Calculations on a bismuth substitutional on yttrium (next to 6 Se) in cubic ordered YSe0.75S0.25 (Pm-3m) (substituted fraction x = 1/16) with HSE06 hybrid DFT (remark: doubtful: the average over energy may be far from the value at the Fermi level itself, and can even change the other way) yield a density of states within about 0.4 eV of the Fermi level of 0.385 states/eV per atom. With DFT-LDA, we obtain for a mercury substitutional on gallium in hexagonal YGaO3 (P6_3cm) (substituted fraction x = 1/6) a calculated widest gap near the Fermi level of 2.341 eV and a calculated gap between filled and empty levels of 0.142 eV. Calculations on the tetragonal NaMg2InSe4(1 0 0) surface (I-42m) (6.2-Å-thick slab) with HSE06 hybrid DFT yield a mean distance to the nearest neighbour of 2.535 Å, a distance between the film's outermost nuclei of 6.133 Å and a shortest distance between two atoms of 2.447 Å. With r²SCAN+D3(BJ)-ATM, we obtain for the orthorhombic SnPtO4(0 1 0) surface (Cmmm) (6.6-Å-thick slab) a calculated band gap of 0.0 eV. With SevenNet-0 (machine-learned potential), we obtain for the trigonal Hg2NbF6(10-10) surface (P-31m) (8.7-Å-thick slab) a surface energy of 0.1 J/m2. Calculations on As substituting for Ti in Ti3Pt (Pm-3n) (1 in 24) with MACE-MPA-0 (machine-learned potential) yield a substitution energy of -0.1 eV. Calculations on neutral silver on the cobalt site (next to 5 Ag, 2 Co and 5 Cu) in monoclinic Co2Ag3Cu2 (Cm) (35-atom cell, chemical potentials of the pure elements) with DFT (PBEsol) yield a formation energy of -0.6 eV. With DFT-LDA, we obtain for rhombohedral Ge7Sb (R3m) a highest zone-centre vibration of the computed cell of 174.2 cm⁻¹. With PET-OMat-S (machine-learned potential), we obtain for monoclinic Ga3B15P16O2 (Cm) (short dopant–dopant distance) (remark: doubtful: the cells may differ in a second way, such as a distortion that only some of them made, so their differences needn't come from the stated change) an interaction energy of the pair (negative for attraction) of -1.865 eV. Calculations on a bismuth substitutional on vanadium in trigonal CV2 (P-3m1) (substituted fraction x = 1/18) with DFT (PBEsol) yield a substitution energy of 5.0 eV. Calculations on the neutral platinum vacancy in monoclinic PtAu3 (C2/m) (32-atom simulation cell, Pt-rich chemical potentials) with DFT (PBEsol) yield a formation energy of 0.6 eV. Calculations on a neutral Pd-on-In antisite (next to 12 Pd) in Pd7In3 (C2/m) (30-atom cell) with HSE06 hybrid DFT yield a density of states within about 0.4 eV of the Fermi level of 0.283 states/eV per atom. Calculations on the cubic TiCu2Ga(1 1 0) surface (Fm-3m) (6.3-Å-thick slab) with DFT-LDA (remark: doubtful: it includes the strain energy of another functional's geometry) yield a surface energy of 2.0 J/m2. Calculations on an indium substitutional on zinc in tetragonal AgZnGa (I4mm) (substituted fraction x = 1/9) with HSE06 hybrid DFT yield a density of states within about 0.4 eV of the Fermi level of 0.218 states/eV per atom. Calculations on the hexagonal ScZn2(10-10) surface (P6_3/mmc) (13.5-Å-thick slab) with HSE06 hybrid DFT yield a calculated band gap of 0.0 eV. With BLYP, we obtain for a zirconium substitutional on strontium (site 1 of 2) in rhombohedral Sr2IrZn (R3m) (substituted fraction x = 1/14) (remark: doubtful: it includes the strain energy of another functional's geometry) a substitution energy of 0.6 eV.